Formula & Symmetry & Case & Functional & Remark & Result \\
\hline
HfSeTe & - & 2D form & PW91 & - & CBM depth below vacuum 5.17 eV \\
NiCu5Al2 & R-3m & - & PBE & - & density of states N(E) averaged over approximately E$_F$ ± 0.2 eV 0.331 states/eV per atom \\
FePt$_2$Ni$_9$ & P4/mmm, tetragonal & - & PBE & - & density of states N(E) averaged over approximately E$_F$ ± 0.4 eV 1.276 states/eV per atom; spin polarization around the Fermi energy -54.82 %; largest on-site spin moment 2.907 μ_B \\
ordered Hg$_3$P$_{0.5}$As$_{1.5}$ & R$\bar{3}$m, rhombohedral & - & SevenNet-0 (machine-learned potential) & doubtful: it relaxed to a cell whose proportions differ from the given one's by over 8% & elastic constant C$_{44}$ 7.43 GPa \\